First-principles data

wurtzite gallium nitride (P63mc), lithium-zinc pair (LiGa–ZnGa), charge -1, spin 1, about Cs symmetry, nucleus: Ga with 4 N at 1.92 to 1.96 Å, 4.78 Å from the atom with the most spin, mean of 2 alike / hybrid DFT (HSE06) / nuclear quadrupole coupling constant (NQCC) of gallium-69: 9.74 MHz / asymmetry of the EFG tensor: 0.51 / site spin magnetisation (Voronoi-cell integration): -0.005 electrons / s contribution to the site's PAW-sphere spin magnetisation: -0.006 electrons / atomic p spin population ρp (PAW sphere): -0.011 electrons / d-orbital spin population in the atom's PAW sphere: 0.009 electrons